First-principles data

At the transition-state theory on r²SCAN+rVV10 level, the reaction MoO2Cl2 → MoO2Cl* + Cl* on aminated m-HfO2(001) (3.8 μ-NH2 and 3.8 μ-OH per nm²) (surface cell area 1.06 nm², p = 10 Pa) (remark: this method missed its lab check on sticking probabilities; a lower path may exist; the product can fall back, so it assumes a further step that takes 1 s; the slab has a lower form) shows a log10 of the net rate per site in s⁻¹, ignoring competing reactions (150 °C) of -6.0, a log10 of the net rate per site in s⁻¹, ignoring competing reactions (250 °C) of -4.9, a log10 of the net rate per site in s⁻¹, ignoring competing reactions (350 °C) of -4.1 and a log10 of the net rate per site in s⁻¹, ignoring competing reactions (450 °C) of -4.7. At the transition-state theory on rev-vdW-DF2//r²SCAN+rVV10 level, the reaction RuO4 → RuO4* (between the inhibitors) at a full inhibitor layer of thiophene (bound by thiophene → C4H3S* + ½ H2; 4.7 per nm²) on clean (111) facet of Cu (surface cell area 1.48 nm², p = 10 Pa) (remark: not checked against measurements; from a constrained structure, not a true saddle; the adsorbed precursor is ionized, so this holds only at about one per cell; the inhibitors move aside, over an unknown barrier; the top may be a constrained point on the way into the layer; with estimated vibrations) shows a log10 of the net rate per site in s⁻¹, ignoring competing reactions (150 °C) of 2.8, a log10 of the net rate per site in s⁻¹, ignoring competing reactions (250 °C) of 0.6 and a log10 of the net rate per site in s⁻¹, ignoring competing reactions (350 °C) of -1.6. According to transition-state theory on rev-vdW-DF2//r²SCAN+rVV10, the reaction MoO2Cl2 → MoO2Cl* + Cl* at a full inhibitor layer of benzaldehyde (bound by benzaldehyde → benzaldehyde*; 2.2 per nm²), less one molecule per cell, on pristine TiN(100) (surface cell area 1.78 nm², p = 10 Pa) (remark: not checked against measurements; the product can fall back, so it assumes a further step that takes 1 s; with estimated vibrations) has a log10 of the net rate per site in s⁻¹, ignoring competing reactions (250 °C) of -7.6, a log10 of the net rate per site in s⁻¹, ignoring competing reactions (400 °C) of -5.7 and a log10 of the net rate per site in s⁻¹, ignoring competing reactions (550 °C) of -4.4. According to transition-state theory on optB88-vdW//r²SCAN+rVV10, the reaction CoCp2 → C10H9Co* + H* (by C-H scission; CoCp2 = bis(cyclopentadienyl)cobalt) at a full inhibitor layer of bis(dimethylamino)dimethylsilane (bound by SiMe2(NMe2)2 → SiC6H17N2* + ½ H2; 1.9 per nm²) on clean (0001) facet of Ru (surface cell area 1.57 nm², p = 10 Pa) (remark: not checked against measurements; assumes that the H is carried off; the inhibitors move aside, over an unknown barrier; with estimated vibrations) has a log10 of the net rate per site in s⁻¹, ignoring competing reactions (150 °C) of -4.9, a log10 of the net rate per site in s⁻¹, ignoring competing reactions (250 °C) of -4.1 and a log10 of the net rate per site in s⁻¹, ignoring competing reactions (350 °C) of -3.5. According to transition-state theory on ωB97M-V//r²SCAN+rVV10, the reaction Si-H* + HfCp(NMe2)3 → Si-NMe2* + HfH(C5H5)(NMe2)2 (HfCp(NMe2)3 = (cyclopentadienyl)tris(dimethylamido)hafnium) on α-cristobalite SiO2(101) with 4.9 Si-H per nm² (1.63 nm² cell, gas at 10 Pa) (remark: r2SCAN+rVV10 missed its lab check on sticking probabilities) has a log10 of the net rate per site in s⁻¹, ignoring competing reactions (150 °C) of -3.9, a log10 of the net rate per site in s⁻¹, ignoring competing reactions (250 °C) of -4.0, a log10 of the net rate per site in s⁻¹, ignoring competing reactions (350 °C) of -4.1 and a log10 of the net rate per site in s⁻¹, ignoring competing reactions (450 °C) of -4.1. At the transition-state theory on r²SCAN+rVV10 level, the reaction [C6H6N]* + HfCp2Cl2 → Cl* + [C6H6N]Hf(C5H5)2Cl* (HfCp2Cl2 = dichlorobis(cyclopentadienyl)hafnium) at a full inhibitor layer of aniline (bound by aniline → C6H6N* + ½ H2; 2.7 per nm²), less one molecule per cell, on clean (110) facet of W (surface cell area 1.48 nm², p = 10 Pa) (remark: not checked against measurements; from a constrained structure, not a true saddle; the product can fall back, so it assumes a further step that takes 1 s; with estimated vibrations) shows a log10 of the net rate per site in s⁻¹, ignoring competing reactions (150 °C) of -7.7, a log10 of the net rate per site in s⁻¹, ignoring competing reactions (250 °C) of -4.4 and a log10 of the net rate per site in s⁻¹, ignoring competing reactions (350 °C) of -5.6.